[rev-vdW-DF2//r2SCAN+rVV10] Ru (0001), bare, reaction CHO2* → H* + CO2 at a full inhibitor layer of HCOOH (bound by HCOOH → CHO2* + ½ H2; 7.6 per nm²), supercell area of 1.57 nm² (remark: r2SCAN+rVV10 missed its lab check on layers' densities and losses): energy of reaction to the adsorbed products = 0.88 eV, energy of reaction to the separated products = 0.89 eV, energy required to desorb the gaseous product = 0.01 eV
[RPBE//rev-vdW-DF2] elementary step *MoN → *Mo + *N on Mo(110) (remark: this method puts whole depositions too far uphill): reaction energy for separately adsorbed reactants and products = -0.03 eV